Calculated properties

Formula  Symmetry  System  Functional  Remark  Result
unsupported GaN(110) film (NaCl structure, Fm-3m, 10 cation layers)  -  2×2 cell, with 5 H2O taken up on each face per 50 Å² cell  one-shot HSE06 on r2SCAN+rVV10 orbitals and geometries  the same calculation in r2SCAN+rVV10 missed its lab check; the bare film is only metastable  adsorption energy per H2O relative to the bare film (negative if favorable) -2.704 eV
monoclinic ZrO2  P21/c  Mo on Zr's site, charge +1, spin 1/2, about C1 symmetry  DD-PBE0 on HSE06 geometries  -  total spin population on the Mo atoms 0.81 electrons; total spin population on the O atoms 0.16 electrons; total spin population on the Zr atoms 0.03 electrons
a-Ga-Zn-O (cation ratio Ga:Zn = 1:5)  -  Zn atom (bonded to 5 O; 3.70 Å from the defect) at interstitial H (charge -1; as a hydroxyl; nearest metals Zn at 2.5 Å, Zn at 2.5 Å, Zn at 2.6 Å, Zn at 2.6 Å and Zn at 2.9 Å)  r2SCAN  not checked against measurements; a learned potential made the glass; it may ionize in a larger cell; metals trap two of the electrons, and in HSE06 such forms are almost never as stable as charge +1; includes a lasting rearrangement of the glass; without the cell's charged background, about 0.2 eV higher per unit of positive charge; with the core hole its sign may differ  Zn 1s XPS binding energy shift (initial-state approximation) referenced to the mean of all Zn sites in the defect-free film 0.06 eV; Zn 1s BE shift (initial state only, same atom, defective minus pristine) 0.06 eV
Co(Me-amd)2 adsorbed on Si-terminated CoSi2(111) precovered with 6.1 I per nm²  -  1.49 nm² cell, Me-amd: N,N'-dimethylacetamidinate  rev-vdW-DF2  this method missed its lab check on clean surfaces; an adsorbed state may be short-lived; the search may have missed a lower arrangement of the layer  E_ads (negative if bound) -1.15 eV